Relaxed structures from a DFT study of interstitial H next to interstitial O in In2O3 (Ia-3)

They can include metastable forms and reference structures, such as a clean host or a free molecule. Learned potentials proposed many of the starting structures, and made any amorphous part.

A periodic cell (HIn64O97, charge -1), relaxed in HSE06:
162
Lattice="0 -10.157 -10.157 0 -10.157 10.157 -10.157 0 10.157" pbc="T T T"
In -2.195 -10.147 -7.613
In -0.004 -7.61 -7.268
O -0.974 -11.557 -6.405
O -1.436 -8.79 -6.048
In -2.547 -12.346 -5.075
In -0.008 -5.082 -5.054
In -0.032 -10.125 -5.047
O -1.424 -13.89 -4.113
O -3.661 -8.753 -4.106
O -4.125 -11.587 -3.746
O -0.972 -6.497 -3.675
O -1.367 -11.127 -3.643
In -0.01 -12.691 -2.883
In -2.185 -15.25 -2.548
In -2.94 -10.204 -2.508
In -2.248 -5.083 -2.531
H -2.715 -7.442 -2.365
In -5.079 -12.722 -2.19
O -3.27 -6.887 -1.81
O -3.726 -14.308 -1.446
O -0.959 -13.829 -1.351
O -6.476 -11.202 -1.427
O -1.403 -9.184 -1.418
O -4.346 -9.046 -1.418
O -0.992 -3.686 -1.348
O -1.406 -16.59 -0.98
O -3.672 -11.602 -0.949
O -1.11 -6.497 -0.731
In -2.527 -13.076 -0.005
In -7.635 -12.371 -0.014
In -5.116 -10.232 0.036
In -0.025 -10.149 -0.004
In -2.548 -7.909 -0.006
In -5.073 -5.084 -0.005
In -2.537 -2.881 0.003
In -0.003 -0.003 0.001
O -3.633 -16.588 0.927
O -1.419 -11.514 0.966
O -6.525 -8.826 1.006
O -3.668 -6.397 1.015
O -1.428 -1.333 0.978
O -0.965 -18.89 1.346
O -4.112 -13.823 1.318
O -4.107 -3.646 1.347
O -1.334 -14.277 1.412
O -6.081 -11.599 1.355
O -8.823 -11.129 1.425
O -3.731 -9.165 1.393
O -0.959 -8.757 1.367
O -6.426 -6.05 1.432
O -1.331 -4.072 1.447
In 0.001 -12.695 2.193
In -5.082 -7.62 2.198
In -0.005 -2.523 2.218
In -2.888 -15.235 2.513
In -2.191 -10.143 2.525
In -2.873 -5.069 2.541
In -7.297 -10.152 2.556
In -5.064 -12.678 2.864
In -5.078 -2.533 2.886
O -4.13 -16.642 3.633
O -1.333 -16.189 3.648
O -6.434 -14.233 3.637
O -3.738 -11.091 3.643
O -9.185 -13.81 3.744
O -0.97 -11.569 3.726
O -8.83 -9.183 3.678
O -6.056 -8.729 3.746
O -4.101 -6.504 3.741
O -1.331 -6.046 3.653
O -6.421 -4.108 3.658
O -3.736 -0.959 3.663
O -3.651 -13.838 4.033
O -6.504 -11.491 4.106
O -1.412 -8.807 4.114
O -8.741 -6.421 4.119
O -3.655 -3.73 4.107
In -2.571 -17.374 5.031
In -5.114 -15.198 5.003
In -5.075 -20.289 5.086
In -10.154 -15.234 5.082
In -7.634 -13.017 5.083
In -2.536 -12.352 5.062
In -5.079 -10.153 5.075
In 0 -10.157 5.078
In -7.622 -7.962 5.088
In -2.532 -7.275 5.071
In -5.07 -5.085 5.068
In -7.619 -2.885 5.078
O -1.4 -13.868 6.037
O -3.654 -8.818 6.043
O -6.485 -6.43 6.038
O -6.471 -16.583 6.071
O -8.757 -11.484 6.052
O -3.659 -15.966 6.188
O -6.085 -13.789 6.409
O -4.11 -11.583 6.409
O -9.187 -8.721 6.445
O -0.964 -6.503 6.417
O -6.037 -3.667 6.412
O -6.446 -19.355 6.478
O -8.824 -14.258 6.506
O -1.349 -11.122 6.49
O -6.424 -9.192 6.503
O -3.724 -6.058 6.484
O -8.799 -4.112 6.498
In -5.074 -17.767 7.327
In -0.014 -12.71 7.27
In -5.064 -7.626 7.263
In -7.276 -15.232 7.615
In -7.968 -10.153 7.625
In -2.881 -10.165 7.611
In -7.238 -5.084 7.605
In -10.149 -17.782 7.96
In -5.088 -12.694 7.951
In -10.11 -7.586 8.018
O -8.82 -16.212 8.731
O -3.76 -14.22 8.746
O -6.427 -11.129 8.733
O -1.339 -9.192 8.732
O -8.712 -6.026 8.75
O -6.094 -16.647 8.838
O -9.198 -11.572 8.814
O -4.099 -8.751 8.802
O -6.006 -6.524 8.804
O -9.223 -1.435 8.816
O -8.731 -18.983 9.189
O -6.511 -13.888 9.185
O -3.652 -11.494 9.18
O -8.727 -8.824 9.203
O -6.491 -3.76 9.191
In -5.072 -10.167 10.148
In -2.53 -7.972 10.142
In -5.06 -5.096 10.139
In -7.619 -17.441 10.167
In -10.147 -15.244 10.15
In -7.623 -12.349 10.157
In -7.592 -7.269 10.158
In -10.082 -5.043 10.194
O -8.736 -13.893 11.127
O -6.49 -8.823 11.115
O -8.715 -3.723 11.159
O -9.185 -16.659 11.505
O -6.049 -11.578 11.499
O -8.812 -11.126 11.575
O -3.727 -9.198 11.563
O -9.111 -6.505 11.554
O -6.396 -6.045 11.569
In -5.073 -7.63 12.316
In -7.965 -15.235 12.702
In -7.272 -10.158 12.697
In -7.942 -5.093 12.714
In -10.141 -7.621 13.04
O -8.804 -9.187 13.823
O -9.188 -13.817 13.89
O -6.045 -8.737 13.878
O -6.496 -11.502 14.266
O -8.721 -6.418 14.301
In -7.603 -7.965 15.249
O -8.745 -11.51 16.205
O -9.192 -8.745 16.585
In -7.962 -10.173 17.772

A periodic cell (HIn64O97, net moment 1 μB), relaxed in HSE06:
162
Lattice="0 -10.157 -10.157 0 -10.157 10.157 -10.157 0 10.157" pbc="T T T"
In -0.003 -10.038 -10.03
In -2.217 -10.155 -7.596
O -0.971 -11.578 -6.412
O -1.42 -8.821 -6.044
In 0 -15.231 -5.062
In -2.541 -12.357 -5.068
In -0.001 -10.161 -5.072
O -1.422 -13.888 -4.099
O -3.667 -8.821 -4.107
O -4.119 -11.58 -3.725
O -1.353 -11.128 -3.651
O -0.984 -6.514 -3.749
In -2.187 -15.23 -2.542
In -2.891 -10.157 -2.536
In -2.191 -5.093 -2.534
In -5.077 -12.707 -2.193
In -0.002 -7.622 -2.2
O -3.698 -14.269 -1.415
O -6.548 -11.155 -1.375
O -1.353 -9.185 -1.424
O -0.988 -3.645 -1.356
O -0.964 -13.801 -1.34
O -4.118 -8.738 -1.344
O -1.423 -16.56 -0.968
O -3.704 -11.499 -0.969
O -1.396 -6.408 -0.968
In -5.03 -15.286 0.007
In -0.001 -15.228 -0.007
In -2.547 -13.042 0
In 0 -10.158 -0.006
In -5.099 -10.144 -0.006
In -2.527 -7.948 -0.004
In -5.058 -5.069 -0.002
In -2.513 -2.858 -0.002
In -7.513 -12.471 0.121
O -3.643 -16.591 0.989
O -1.433 -11.497 0.953
O -6.497 -8.811 0.973
O -3.646 -6.415 0.968
O -1.405 -1.314 1.006
O -8.784 -11.149 1.329
O -0.97 -8.741 1.338
O -4.08 -3.648 1.341
O -1.017 -18.839 1.369
O -1.346 -14.266 1.418
O -4.101 -13.825 1.361
O -6.006 -11.571 1.377
O -3.735 -9.179 1.412
O -6.408 -6.045 1.412
O -1.313 -4.093 1.401
In -0.004 -12.695 2.169
In -5.068 -7.612 2.195
In -2.882 -15.231 2.546
In -7.262 -10.158 2.535
In -2.199 -10.154 2.531
In -2.862 -5.069 2.529
In -5.059 -12.707 2.913
In -10.147 -7.619 2.885
In -0.004 -7.614 2.871
In -5.069 -2.546 2.877
O -1.353 -16.229 3.637
O -8.821 -9.22 3.63
O -6.409 -4.119 3.639
O -4.105 -16.66 3.743
O -6.408 -14.272 3.683
O -0.97 -11.579 3.715
O -3.733 -11.123 3.662
O -6.052 -8.734 3.729
O -4.101 -6.492 3.727
O -1.337 -6.039 3.655
O -3.738 -0.975 3.671
O -9.192 -13.806 3.804
O -3.643 -13.894 4.127
O -6.504 -11.506 4.108
O -1.421 -8.805 4.096
O -8.725 -6.455 4.062
O -3.654 -3.735 4.11
In -0.016 -15.277 5.009
In -7.61 -2.914 5.032
In -2.546 -17.444 5.082
In -5.071 -15.239 5.093
In -7.616 -13.041 5.098
In -2.534 -12.339 5.083
In -5.087 -10.154 5.074
In 0 -10.169 5.058
In -7.616 -7.961 5.075
In -2.54 -7.269 5.072
In -5.082 -5.082 5.084
In -5.086 -0.011 5.082
O -1.411 -13.907 6.029
O -3.678 -8.799 6.038
O -6.501 -6.421 6.048
O -6.5 -16.587 6.051
O -8.737 -11.497 6.057
O -8.777 -4.242 6.3
O -6.043 -13.818 6.431
O -4.124 -11.575 6.421
O -9.188 -8.734 6.408
O -0.969 -6.498 6.419
O -6.061 -3.658 6.438
O -6.419 -19.35 6.507
O -3.735 -16.211 6.507
O -8.81 -14.264 6.526
O -1.374 -11.093 6.455
O -6.431 -9.19 6.492
O -3.731 -6.045 6.496
In -5.078 -17.772 7.274
In -10.154 -12.694 7.28
In -5.1 -7.602 7.264
In -7.265 -15.23 7.625
In -7.961 -10.156 7.617
In -2.923 -10.137 7.6
In -7.315 -5.042 7.64
In -10.155 -17.75 7.966
In -5.07 -12.696 7.967
H -0.317 -10.579 7.996
O -8.808 -16.198 8.73
O -3.721 -14.256 8.734
O -6.419 -11.13 8.733
O -1.388 -9.123 8.722
O -8.804 -6.105 8.725
O -8.663 -3.249 8.742
O -6.037 -16.649 8.813
O -9.183 -11.577 8.813
O -4.143 -8.73 8.809
O -6.058 -6.499 8.816
O -8.732 -18.938 9.215
O -6.482 -13.89 9.192
O -3.647 -11.488 9.187
O -8.735 -8.831 9.183
O -6.347 -3.762 9.233
In -7.615 -12.351 10.148
In -2.57 -7.947 10.134
In -10.063 -5.018 10.121
In -7.604 -17.41 10.156
In -5.085 -10.162 10.158
In -7.614 -7.291 10.162
O -8.731 -13.894 11.095
O -6.503 -8.829 11.137
O -8.683 -3.765 11.313
O -9.186 -16.658 11.486
O -6.047 -11.589 11.498
O -9.173 -6.508 11.495
O -8.815 -11.13 11.572
O -3.742 -9.19 11.577
O -6.404 -6.075 11.597
In -5.08 -7.632 12.367
In -10.151 -2.554 12.389
In -7.959 -15.235 12.668
In -7.277 -10.168 12.695
In -7.938 -5.125 12.756
O -9.193 -13.827 13.827
O -8.812 -9.191 13.816
O -6.052 -8.746 13.903
O -6.495 -11.51 14.255
O -8.744 -6.437 14.283
In -7.618 -7.97 15.238
O -8.722 -11.541 16.192
O -9.192 -8.742 16.581
In -10.079 -12.838 17.341
In -7.967 -10.132 17.759
O -9.797 -11.095 18.626

A periodic cell (HIn64O97, charge +1), relaxed in HSE06:
162
Lattice="0 -10.157 -10.157 0 -10.157 10.157 -10.157 0 10.157" pbc="T T T"
In -2.202 -10.16 -7.636
In -0.013 -7.632 -7.257
O -0.972 -11.585 -6.436
O -1.434 -8.811 -6.061
In -2.579 -12.336 -5.11
In -0.001 -10.13 -5.113
In 0 -5.074 -5.066
O -1.48 -13.938 -4.114
O -3.656 -8.813 -4.106
O -4.111 -11.572 -3.729
O -1.375 -11.118 -3.744
O -0.972 -6.501 -3.737
In -0.023 -12.712 -3.208
In -2.232 -15.29 -2.565
In -2.874 -10.151 -2.539
In -2.192 -5.074 -2.539
In -5.069 -12.694 -2.196
In -0.001 -7.606 -2.195
O -3.667 -14.257 -1.412
O -6.42 -11.131 -1.424
O -1.352 -9.163 -1.412
O -0.945 -13.7 -1.278
O -4.117 -8.739 -1.347
O -0.968 -3.649 -1.339
O -1.429 -16.54 -0.977
H -0.082 -13.238 -1.029
O -3.656 -11.496 -0.968
O -1.421 -6.414 -0.971
In -5.062 -15.242 -0.005
In -7.611 -12.352 -0.005
In -5.084 -10.157 -0.003
In -2.558 -7.954 -0.016
In -5.047 -5.112 -0.004
In -0.001 -5.074 -0.004
In -2.546 -2.881 -0.003
In -0.007 -15.348 0.111
In -2.583 -13 0.064
In -0.006 -10.047 0.102
O -3.646 -16.576 0.971
O -1.398 -11.49 0.996
O -6.497 -8.826 0.972
O -3.651 -6.431 0.975
O -1.427 -1.338 0.955
O -0.978 -18.887 1.335
O -6.043 -11.587 1.341
O -4.109 -3.664 1.35
O -1.343 -14.268 1.417
O -4.11 -13.821 1.356
O -8.813 -11.126 1.417
O -3.734 -9.194 1.42
O -1.003 -8.697 1.373
O -6.412 -6.066 1.429
O -1.345 -4.107 1.42
In -5.076 -7.631 2.198
In -0.001 -2.54 2.18
In -7.271 -10.165 2.533
In -2.881 -5.081 2.533
In -2.889 -15.241 2.556
In -2.207 -10.156 2.562
In -5.08 -12.699 2.888
In -5.061 -2.551 2.911
O -4.11 -16.659 3.738
O -1.341 -16.203 3.658
O -6.418 -14.278 3.651
O -9.198 -13.826 3.72
O -0.967 -11.583 3.74
O -3.732 -11.138 3.664
O -8.808 -9.183 3.651
O -6.048 -8.745 3.736
O -4.107 -6.502 3.73
O -1.351 -6.066 3.651
O -6.416 -4.109 3.668
O -3.742 -0.96 3.653
O -3.664 -13.895 4.116
O -6.492 -11.507 4.099
O -1.415 -8.822 4.114
O -8.744 -6.427 4.124
O -3.655 -3.745 4.112
In -7.596 -13.063 5.045
In -0.001 -5.133 5.038
In -5.084 -20.308 5.085
In -2.544 -17.428 5.084
In -5.083 -15.242 5.09
In -2.539 -12.359 5.089
In -5.074 -10.167 5.074
In 0.001 -10.164 5.085
In -7.611 -7.96 5.069
In -2.553 -7.296 5.063
In -5.087 -5.089 5.075
In -7.616 -2.88 5.094
O -8.708 -11.494 5.998
O -3.66 -8.824 6.046
O -6.504 -6.426 6.048
O -6.511 -16.575 6.056
O -1.419 -13.892 6.055
O -8.827 -14.319 6.419
O -6.071 -13.817 6.436
O -4.118 -11.583 6.427
O -9.183 -8.732 6.417
O -0.985 -6.513 6.42
O -6.036 -3.663 6.426
O -6.424 -19.343 6.499
O -3.738 -16.206 6.503
O -1.348 -11.129 6.506
O -6.409 -9.185 6.492
O -3.753 -6.07 6.486
O -8.807 -4.103 6.513
In -5.084 -17.775 7.27
In -5.083 -7.622 7.267
In -7.29 -15.226 7.628
In -2.885 -10.159 7.618
In -7.939 -10.105 7.599
In -7.267 -5.075 7.62
In -10.147 -17.773 7.955
In -5.088 -12.696 7.966
O -9.588 -11.261 8.574
O -3.721 -14.261 8.734
O -1.347 -9.163 8.732
O -8.807 -6.043 8.735
O -6.06 -16.667 8.809
O -8.833 -16.18 8.763
O -8.968 -12.545 8.833
O -6.497 -11.136 8.776
O -4.11 -8.731 8.806
O -6.037 -6.495 8.809
O -9.183 -1.412 8.816
O -8.736 -18.959 9.177
O -6.434 -13.932 9.213
O -3.688 -11.495 9.186
O -8.731 -8.794 9.199
O -6.464 -3.734 9.188
In -5.091 -10.134 10.143
In -10.155 -20.308 10.154
In -7.597 -17.444 10.156
In -2.545 -7.964 10.155
In -7.609 -7.257 10.157
In -7.454 -12.465 10.321
O -6.503 -8.811 11.132
O -8.729 -3.734 11.115
O -8.723 -13.963 11.203
O -9.161 -16.724 11.529
O -5.988 -11.556 11.545
O -8.779 -11.155 11.517
O -9.186 -6.5 11.496
O -3.741 -9.181 11.571
O -6.411 -6.047 11.572
In -10.141 -12.705 12.373
In -5.077 -7.617 12.355
In -7.941 -15.274 12.741
In -7.266 -10.149 12.704
In -7.959 -5.079 12.678
In -10.147 -7.618 13.047
O -8.819 -9.205 13.8
O -9.181 -13.813 13.919
O -6.05 -8.734 13.895
O -8.725 -6.442 14.244
O -6.5 -11.503 14.27
In -7.613 -7.967 15.236
O -8.737 -11.497 16.213
O -9.184 -8.73 16.57
In -10.155 -12.694 17.439
In -7.96 -10.157 17.775

A periodic cell (HIn64O97, charge +2, net moment 1 μB), relaxed in HSE06:
162
Lattice="0 -10.157 -10.157 0 -10.157 10.157 -10.157 0 10.157" pbc="T T T"
In -2.212 -10.165 -7.606
O -1.036 -11.618 -6.398
O -1.379 -8.835 -6.082
In -0.001 -15.252 -5.059
In -2.568 -12.352 -5.048
O -1.425 -13.886 -4.1
O -3.645 -8.817 -4.124
O -0.967 -6.517 -3.755
O -4.111 -11.567 -3.73
O -1.335 -11.121 -3.654
In -0.001 -12.691 -2.879
In -2.218 -15.205 -2.55
In -2.198 -5.098 -2.563
In -2.875 -10.151 -2.545
In -0.056 -17.697 -2.267
In -5.048 -12.717 -2.214
In -0.003 -7.634 -2.207
O -3.734 -14.262 -1.411
O -6.43 -11.16 -1.417
O -1.346 -9.191 -1.414
O -4.116 -8.743 -1.351
O -0.974 -3.664 -1.356
O -0.97 -13.816 -1.34
O -1.433 -16.569 -0.983
O -3.668 -11.506 -0.969
O -1.422 -6.43 -0.997
H -7.894 -9.401 -0.173
In -7.57 -12.458 -0.078
In -0.021 -15.227 0.005
In -2.539 -13.034 0.011
In -5.059 -10.168 -0.006
In -2.532 -7.966 -0.011
In -2.574 -2.924 -0.039
O -3.667 -6.428 0.945
O -3.658 -16.571 0.982
O -1.42 -11.495 0.973
O -6.497 -8.789 0.956
O -1.41 -1.438 1.001
O -0.97 -18.954 1.284
O -4.129 -13.798 1.339
O -8.78 -10.641 1.28
O -4.116 -3.656 1.337
O -1.355 -14.261 1.426
O -6.159 -11.563 1.353
O -3.745 -9.196 1.417
O -0.971 -8.727 1.35
O -6.402 -6.01 1.443
O -1.418 -4.231 1.354
In -0.003 -12.689 2.195
In -5.041 -7.587 2.177
O -8.868 -11.419 2.325
In -0.262 -2.803 2.321
In -2.885 -15.233 2.547
In -2.188 -10.154 2.541
In -2.933 -5.106 2.545
In -7.038 -10.052 2.678
In -5.078 -12.701 2.889
In -10.134 -7.647 2.856
In -0.003 -7.609 2.886
In -5.09 -2.534 2.88
O -1.338 -16.238 3.629
O -3.73 -11.125 3.649
O -1.349 -6.035 3.649
O -4.109 -16.659 3.733
O -6.442 -14.249 3.66
O -0.969 -11.574 3.744
O -8.734 -9.176 3.657
O -4.11 -6.486 3.734
O -6.423 -4.104 3.659
O -3.754 -0.968 3.651
O -9.208 -13.877 3.761
O -5.943 -8.657 3.793
O -3.663 -13.897 4.104
O -1.421 -8.806 4.12
O -8.734 -6.427 4.092
O -3.662 -3.729 4.101
O -6.425 -11.491 4.163
In -2.528 -17.445 5.058
In -0.004 -15.255 5.059
In -5.077 -15.241 5.075
In -7.612 -13.041 5.084
In -2.531 -12.365 5.066
In -10.139 -10.173 5.07
In -5.028 -10.155 5.128
In -0.018 -10.153 5.092
In -7.618 -7.94 5.109
In -2.556 -7.264 5.059
In -5.081 -5.067 5.08
In -7.618 -2.895 5.067
O -1.422 -13.909 6.031
O -8.731 -11.511 6.033
O -6.496 -16.588 6.053
O -3.637 -8.804 6.066
O -6.492 -6.417 6.05
O -6.048 -13.818 6.414
O -4.083 -11.594 6.428
O -9.181 -8.75 6.418
O -1.006 -6.479 6.391
O -6.051 -3.653 6.421
O -6.413 -19.353 6.492
O -3.733 -16.217 6.488
O -8.816 -14.276 6.519
O -1.333 -11.138 6.522
O -6.41 -9.18 6.51
O -3.742 -6.043 6.495
O -8.812 -4.121 6.489
In -5.066 -17.775 7.265
In -0.007 -12.735 7.251
In -5.068 -7.614 7.284
In -7.269 -15.238 7.601
In -7.953 -10.159 7.62
In -2.896 -10.161 7.598
In -7.271 -5.105 7.594
In -5.089 -12.694 7.952
O -1.312 -9.123 8.646
O -8.823 -16.294 8.722
O -3.745 -14.264 8.706
O -6.405 -11.13 8.733
O -8.805 -6.056 8.725
O -6.042 -16.638 8.81
O -9.175 -11.574 8.808
O -4.077 -8.739 8.82
O -6.042 -6.515 8.817
O -9.189 -1.442 8.848
O -6.515 -13.898 9.177
O -3.625 -11.485 9.19
O -8.737 -8.812 9.185
O -6.479 -3.786 9.158
O -8.516 -19.149 9.355
In -0.256 -10.267 9.997
In -5.071 -15.213 10.142
In -10.146 -5.097 10.113
In -7.572 -17.291 10.19
In -7.619 -12.351 10.157
In -10.153 -10.156 10.158
In -5.077 -10.157 10.163
In -2.557 -7.933 10.166
In -7.614 -7.28 10.155
In -5.066 -5.099 10.158
O -8.743 -13.903 11.118
O -6.497 -8.812 11.133
O -8.8 -3.64 11.143
O -9.188 -16.656 11.487
O -6.054 -11.577 11.497
O -9.183 -6.466 11.5
O -8.815 -11.128 11.581
O -3.727 -9.183 11.579
O -6.427 -6.04 11.576
In -5.088 -7.618 12.359
In -7.972 -15.216 12.711
In -7.283 -10.159 12.703
In -7.961 -5.085 12.702
O -9.196 -13.813 13.89
O -8.821 -9.192 13.858
O -6.058 -8.734 13.89
O -6.512 -11.498 14.271
O -8.739 -6.442 14.275
In -5.075 -10.151 15.219
In -7.611 -7.965 15.239
O -8.751 -11.522 16.207
O -9.17 -8.752 16.683
In -7.921 -10.235 17.697

A periodic cell (HIn64O97, charge +1), relaxed in HSE06:
162
Lattice="0 -10.157 -10.157 0 -10.157 10.157 -10.157 0 10.157" pbc="T T T"
In -2.208 -10.169 -7.602
O -1.054 -11.621 -6.381
O -1.399 -8.83 -6.074
In -2.57 -12.354 -5.046
O -1.43 -13.892 -4.094
O -3.651 -8.816 -4.116
O -4.117 -11.57 -3.727
O -0.971 -6.51 -3.749
O -1.336 -11.12 -3.649
In -0.004 -12.689 -2.883
In -2.199 -5.093 -2.554
In -2.222 -15.208 -2.544
In -2.877 -10.154 -2.54
In -0.054 -17.712 -2.257
In -5.069 -12.702 -2.195
In -0.003 -7.632 -2.205
O -3.742 -14.26 -1.411
O -6.43 -11.145 -1.414
O -1.348 -9.187 -1.411
O -0.981 -3.667 -1.354
O -0.972 -13.817 -1.338
O -4.118 -8.741 -1.345
O -1.433 -16.571 -0.981
O -3.662 -11.502 -0.968
O -1.423 -6.429 -0.987
H -7.955 -9.415 -0.168
In -5.079 -15.241 0.009
In -0.017 -15.23 0.002
In -2.543 -13.037 0.01
In -7.601 -12.402 -0.025
In -5.064 -10.165 0.011
In -2.536 -7.963 -0.003
In -2.558 -2.915 -0.021
O -3.661 -16.574 0.978
O -1.419 -11.498 0.968
O -6.497 -8.781 0.973
O -3.666 -6.424 0.96
O -1.418 -1.414 1.006
O -8.66 -10.797 1.054
O -0.975 -18.933 1.301
O -4.115 -13.811 1.347
O -4.11 -3.652 1.343
O -1.35 -14.265 1.424
O -6.06 -11.559 1.368
O -3.733 -9.184 1.422
O -0.968 -8.733 1.35
O -6.401 -6.002 1.446
O -1.389 -4.187 1.389
In -0.003 -12.689 2.19
In -5.057 -7.604 2.192
O -8.796 -11.437 2.346
In -0.162 -2.724 2.306
In -2.885 -15.235 2.546
In -2.188 -10.155 2.54
In -2.916 -5.094 2.549
In -7.139 -10.108 2.659
In -5.073 -12.694 2.895
In -10.14 -7.636 2.862
In -0.002 -7.613 2.887
In -5.087 -2.533 2.883
O -1.341 -16.23 3.637
O -4.109 -16.66 3.735
O -6.435 -14.261 3.657
O -0.969 -11.575 3.734
O -3.718 -11.119 3.662
O -8.762 -9.117 3.676
O -4.117 -6.488 3.738
O -1.353 -6.046 3.655
O -6.424 -4.101 3.661
O -3.763 -0.966 3.652
O -9.204 -13.894 3.777
O -5.983 -8.695 3.777
O -3.66 -13.896 4.108
O -1.422 -8.806 4.119
O -8.732 -6.399 4.1
O -3.668 -3.732 4.11
O -6.419 -11.505 4.185
In -10.135 -10.179 5.043
In -2.531 -17.443 5.065
In -5.079 -15.241 5.076
In -0.006 -15.246 5.063
In -7.615 -13.045 5.072
In -2.537 -12.355 5.067
In -5.044 -10.151 5.119
In -0.017 -10.153 5.081
In -7.621 -7.933 5.105
In -2.56 -7.267 5.062
In -5.086 -5.067 5.086
In -0.004 -5.098 5.1
In -7.619 -2.894 5.063
O -1.427 -13.904 6.032
O -8.735 -11.511 6.029
O -6.496 -16.591 6.056
O -3.643 -8.803 6.067
O -6.497 -6.41 6.058
O -6.049 -13.823 6.418
O -4.089 -11.586 6.435
O -9.188 -8.752 6.422
O -1.007 -6.486 6.398
O -6.056 -3.648 6.428
O -6.417 -19.355 6.486
O -3.735 -16.215 6.493
O -8.819 -14.275 6.527
O -1.344 -11.128 6.501
O -6.414 -9.171 6.516
O -3.745 -6.043 6.5
O -8.815 -4.115 6.488
In -0.016 -12.725 7.241
In -5.07 -17.778 7.27
In -5.074 -7.611 7.288
In -7.269 -15.237 7.605
In -7.96 -10.158 7.613
In -2.889 -10.159 7.606
In -7.277 -5.084 7.612
In -5.085 -12.694 7.954
O -8.822 -16.293 8.723
O -3.743 -14.261 8.717
O -6.409 -11.127 8.73
O -1.301 -9.138 8.674
O -8.81 -6.06 8.724
O -6.036 -16.631 8.812
O -9.178 -11.575 8.806
O -4.076 -8.736 8.821
O -6.045 -6.504 8.821
O -9.216 -1.423 8.756
O -6.512 -13.895 9.181
O -3.629 -11.489 9.192
O -8.737 -8.815 9.186
O -6.496 -3.755 9.181
O -8.493 -19.115 9.317
In -0.2 -10.259 10.046
In -10.15 -5.092 10.128
In -7.563 -17.3 10.194
In -5.065 -15.211 10.151
In -7.619 -12.348 10.153
In -10.154 -10.155 10.156
In -5.074 -10.159 10.161
In -2.55 -7.941 10.172
In -7.618 -7.28 10.156
O -8.742 -13.899 11.113
O -6.497 -8.816 11.128
O -8.783 -3.706 11.118
O -9.185 -16.651 11.487
O -6.054 -11.579 11.495
O -9.185 -6.49 11.501
O -8.814 -11.126 11.577
O -3.73 -9.187 11.581
O -6.427 -6.048 11.579
In -5.086 -7.619 12.356
In -7.973 -15.213 12.709
In -7.28 -10.159 12.7
In -7.966 -5.084 12.695
O -8.818 -9.193 13.847
O -9.198 -13.807 13.884
O -6.057 -8.733 13.888
O -6.509 -11.498 14.265
O -8.741 -6.448 14.277
In -5.076 -10.152 15.221
In -7.613 -7.967 15.239
O -8.752 -11.516 16.162
O -9.175 -8.75 16.67
In -7.93 -10.247 17.687
